Formula & Symmetry & System & Theory & Remark & ¹⁷⁷Hf Fermi contact hyperfine interaction [MHz] & ¹⁷⁷Hf dipolar HFC A$_{dip}$ (A∥ = A$_{iso}$ + 2A_dip) [MHz] \\
\hline
hafnium oxide & #29 & Al incorporated on the Hf sublattice adjacent to Sc incorporated on the Hf sublattice, charge -1, spin 1/2, about C1 symmetry, nucleus: Hf with 7 O at 2.05 to 2.25 Å, 3.61 Å from the atom with the most spin & PBEsol on HSE06 geometries & this charge is never the stable one; the electron may be partly the host's own; the isotropic part lacks core polarization & -8.47 & 0.22 \\
HfZrO4 & Pc & La on Zr's site next to La on Zr's site, polar orthorhombic phase, Hf and Zr in alternate (001) planes, charge -1, spin 1/2, about C1 symmetry, nucleus: Hf with 7 O at 1.98 to 2.30 Å, 3.97 Å from the atom with the most spin & r2SCAN on HSE06 geometries & this charge is never the stable one; the isotropic part lacks core polarization & 12.1 & 4.95 \\